Computed values

Formula; Symmetry; System; Theory; Remark; Result
Ru₂Al₃; I4/mmm, tetragonal; Ca diffusion by exchange with a vacancy, on the Al sublattice, in a pair with one Al vacancy; RPBE on r2SCAN geometries; "the same calculation in r2SCAN missed its lab check; an upper bound"; activation energy of diffusion at a fixed vacancy concentration 0.97 eV
decomposition of adsorbed Ti(CH₃)Cl₃ to adsorbed Ti(CH₂)Cl₃ and adsorbed H on silicon-terminated C54 TiSi₂(111) with 10.3 preadsorbed chlorine atoms per square nanometer; -; A = 1.36 nm²; rev-vdW-DF2; "the layer has a lower arrangement that the search missed; the surface itself rearranges; counts from the reactant's rearranged layer; the top may be too high, as its layer is in a higher form than the reactant's; may include a further rebuilding of the surface"; "C-H distance in the transition state (breaking bond) 1.54 Å; magnitude of the transition state's imaginary frequency (rigid slab) 1164 cm-1; net Bader charge on the adsorbate in the transition state -0.61 e; zero-point correction to the forward barrier -0.13 eV"
pre-reaction complex of the gas-phase protolysis In(CH₃)(NH₂)₂ + NH₃ → In(NH₂)₃ + CH₄; -; singlet state; r2SCAN-D4//ωB97X-D3(BJ); not checked against measurements; enthalpy at 298 K relative to the separated reactants -66.4 kJ/mol
non-crystalline Hf₂Si₂O₅N₂; -; reaction Hf-N + HCl → Hf-Cl + H-N of one molecule with one Hf-N bond, at one 2.12 Å bond picked for a low transition state, with the attacked Hf bonded to 3 O and 2 N, and the leaving N to 1 Si and 2 Hf at angles of 99° and 135° to the bond, in the product; r2SCAN+rVV10; "a learned potential made the glass; the attacked bond doesn't fully break"; "Bader charge of the attacked Hf 2.56 e; Bader charge of the leaving N -1.75 e; Bader charge of the molecule's Cl -0.71 e; Bader charge of the transferred H 0.39 e"
θ-Al2O3; C2/m; Mg on Al's site next to Si on Al's site, in its lowest form at each charge; HSE06; "the supercell may bias an open shell's anisotropy; not checked against measurements"; "change in formation energy at a hydrostatic volume change of -1.5% (charge +1, Fermi level at the valence band top) 78 meV; change in formation energy at a hydrostatic volume change of +1.5% (charge +1, Fermi level at the valence band top) -82 meV; change in formation energy at -2% biaxial strain in the (001) plane (charge +1, Fermi level at the valence band top) 198 meV; change in formation energy at +2% biaxial strain in the (001) plane (charge +1, Fermi level at the valence band top) -215 meV; change in formation energy at -1% strain under uniaxial stress along [100] (charge +1, Fermi level at the valence band top) 33 meV; change in formation energy at +1% strain under uniaxial stress along [100] (charge +1, Fermi level at the valence band top) -34 meV"
bare GaN(10-10); -; "surface Ga atom (bonded to 3 N, and to Mo of the adsorbate; level with the adsorbate-free surface's top heavy atom) beside intact adsorbed Mo(CO)6, coverage 1.01 per nm²"; r2SCAN+rVV10; -; "shortest bond length Ga-N 1.91 Å; longest bond length Ga-N 1.96 Å; bond length Ga-Mo (to the adsorbate) 2.96 Å"
the aqueous cleavage of the Ga-O bond of Ga(OH)2(H2O)-OGa(OH)2(H2O) (a cluster model of Ga2O3) by HO2⁻ (keeping its O-O bond); -; 3 further explicit waters, etchant at 1 mol/L, a path on which the metal first binds the new group; PBE0-D3(BJ)/SMD//B3LYP-D4; "this method missed its lab check; includes the metal's uptake of water; the metal may hold too few waters; forms with a further bridge, which can be much lower, were left out"; "Gibbs energy of the first transition state relative to the separated reactants (Ga-O forms and H transfer, 25 °C) -9.0 kJ/mol; Gibbs energy of the intermediate relative to the separated reactants (with the bond whole and a new group other than water on the metal, 25 °C) -54.6 kJ/mol; Gibbs energy of the second transition state relative to the separated reactants (Ga-O breaks, 25 °C) -15.6 kJ/mol"
gaseous Ru(CO)3(py); -; name: tricarbonyl(pyridine)ruthenium; binary-encounter-Bethe (BEB) theory on G0W0 levels//ωB97X-D3(BJ); not checked against measurements; "peak total electron-impact ionization cross section 29.6 Å²; electron energy at the peak of the ionization cross section 80 eV"
Al7BN8; Cm; Ce on Al's site, an ordered alloy, on the 4b site with 4 N neighbours at a mean 1.90 Å; HSE06; "the carriers may be the host's own; a charge may not be stable; not checked against measurements"; lowest stable charge -2 e
hydroxylated α-cristobalite SiO₂(101) (single silanols, 4.9 OH/nm²); -; "reaction Ge-O-H* + GaMe3 → Ge-O-GaMe2* + CH4 (next cycle's ligand exchange; following O-H* + GeCl4 → O-GeCl3* + HCl and then O-GeCl3* + H2O → O-GeCl2(OH)* + HCl and then O-GeCl2(OH)* + H2O → O-GeCl(OH)2* + HCl and then O-GeCl(OH)2* + H2O → O-Ge(OH)3* + HCl; the grafted Ge is bonded to one O of the surface), simulation cell of area 1.63 nm²"; transition-state theory on rev-vdW-DF2//r2SCAN+rVV10; r2SCAN+rVV10 missed its lab check on barriers; "log10 of the rate of crossing the barrier in s⁻¹ (from the gas at 1 Torr, per free site, 100 °C) 0.4; log10 of the rate of crossing the barrier in s⁻¹ (from the gas at 1 Torr, per free site, 200 °C) 0.3; log10 of the rate of crossing the barrier in s⁻¹ (from the gas at 1 Torr, per free site, 300 °C) 0.3; log10 of the rate of crossing the barrier in s⁻¹ (from the gas at 1 Torr, per free site, 400 °C) 0.3; log10 of the rate constant of crossing the barrier in s⁻¹ (from the adsorbed state, 100 °C) 5.0; log10 of the rate constant of crossing the barrier in s⁻¹ (from the adsorbed state, 200 °C) 6.6"
amorphous In-Ga-Zn-O (In:Ga:Zn = 2:1:3); -; "Ga atom (bonded to 4 O; 2.30 Å from the defect) at interstitial H (charge -1; as a hydroxyl; nearest metals Ga at 2.3 Å, Zn at 2.6 Å, Ga at 2.6 Å, In at 2.8 Å and In at 2.8 Å)"; LAK on r2SCAN geometries; "such values missed their lab check; a learned potential made the glass; metals trap two of the electrons, and in HSE06 such forms are almost never as stable as charge +1; includes a lasting rearrangement of the glass"; quadrupole coupling C_Q of ⁷¹Ga -6.7 MHz
clean Pd(111); -; Xe atom (bonded to Pd of the surface) of reacted XeF2 (split into Xe (on Pd) and 2 × F (on Pd)), adsorbate coverage of 0.95 per nm²; r2SCAN+rVV10; other products may be lower; "bond length Xe-Pd (to the surface) 2.94 Å; height above the adsorbate-free surface's top heavy atom 3.0 Å"
the reaction Mo(PhEt)2* + O* → Mo(cyclo[C(CHCH3)CHCHCHCHCH])(PhEt)* + OH* on Mo(321) precovered with 7.8 O per nm²; -; 1.67 nm² cell, PhEt: ethylbenzene; harmonic transition-state theory on optB88-vdW//rev-vdW-DF2; "the same calculation in rev-vdW-DF2 missed its lab check on clean surfaces' barriers; a pose with a barely broken bond is lower; an adsorbate's ring lies on the surface, and has nearly left its metal; an adsorbed state may be short-lived; the layer rearranges into a higher form than its reference, and a lower one may exist; the barrier may be far too high, as the path may not begin at the reactant's lowest pose; only an estimate, as no saddle converged; may be too fast, as any rise to the separated fragments isn't counted"; "log10 of the forward rate constant in s⁻¹ (200 °C, per site at unit coverages) -5.7; log10 of the forward rate constant in s⁻¹ (300 °C, per site at unit coverages) -2.5; log10 of the forward rate constant in s⁻¹ (400 °C, per site at unit coverages) -0.2"
β-Si3N4(0001) with 6.0 OH and 6.0 NH per nm²; -; "etch step (*N)SiF3 + HF(g) + HF(g) → *NH + HF(g) + SiF4(g) (HF breaking the last Si-N back bond, with a second HF as the proton's relay; once the site has reacted with 2 HF), 1.50 nm² cell"; RPBE//r2SCAN+rVV10; "r2SCAN+rVV10 missed its lab check on barriers; the adsorbed state has already changed a bond; the surface is metastable, as it has a lower form"; activation barrier (from the adsorbed state) 1.65 eV
clean Ir(111); -; "band of the skeletal bend at CH bonded to two C and Ir (the 2nd highest in wavenumber of 3 such; 2 modes per cell) at the reacting site before the step C5H5* + H* → CpH (earlier: CpH dissociates at a bond to H), simulation cell of 1.0 nm²"; r2SCAN+rVV10; not checked against measurements; infrared intensity (per cell, field normal to the surface) 0.1 km/mol
reaction Hf(N(CH3)2)2Cp(NH)* → Hf(N(CH3)2)2CpN* + H* on Hf/N-terminated HfN(100); -; -; harmonic transition-state theory on optB88-vdW//rev-vdW-DF2; the same calculation in rev-vdW-DF2 missed its lab check on barriers; "log10 of the forward rate constant in s⁻¹ (200 °C) -8.8; log10 of the forward rate constant in s⁻¹ (300 °C) -4.9; log10 of the forward rate constant in s⁻¹ (400 °C) -2.2; log10 of the backward rate constant in s⁻¹ (300 °C, per site at unit coverages) -3.9"